According to r²SCAN+U, Ac2CoNiO6 in R-3, #148 has a dNN(Co–O) of 1.91 Å, a dNN(Ni–O) of 2.01 Å and a dNN(Ac–O) of 2.67 Å.
According to r²SCAN, La2Ni4RhSb3 in P-4m2, #115 has an interband contribution to ε2 at 3 eV of 11 and an interband contribution to ε2 at 5 eV of 8.9.